Calculated properties

crystal & symmetry & functional & result \\
\hline
TiSc$_3$N$_3$ & Cm & PBEsol & incompressibility 173 GPa \\
CsSiCl$_3$ & R3m & HSE06 & calculated band gap E$_g$ 3.23 eV \\